Computed values

ligand-exchange intermediate for MoHF₅(g) + BH₃(g) → MoH₂F₄(g) + BH₂F(g), off-pathway species, S = 0, with both reactant-side and product-side bonds | ωB97X-D3(BJ) | r(B–F) for the bond made in the reaction: 1.47 Å | B-F Mayer bond order (bond formed by the reaction): 0.72
ligand-exchange intermediate for WOF₄(g) + BCl₃(g) → WOClF₃(g) + BCl₂F(g), S = 0, new bonds formed and old bonds not yet broken | ωB97X-D3(BJ) | r(B–F) for the bond made in the reaction: 1.57 Å | B-F Mayer bond order (bond formed by the reaction): 0.61
the reactant complex of the gas-phase ligand exchange AlF3 + BBr3 → AlBrF2 + BBr2F, singlet | ωB97X-D3(BJ) | r(B–F) for the bond made in the reaction: 3.76 Å | B-F Mayer bond order (bond formed by the reaction): 0.00